InAl3Ga3P4Sb3 (Cm)
functional: vdW-DF-C09
remark: doubtful: it includes the strain energy of another functional's geometry
energy of mixing from InGa6P4Sb3 and InAl6P4Sb3 in the Cm structure: 2.121 meV/atom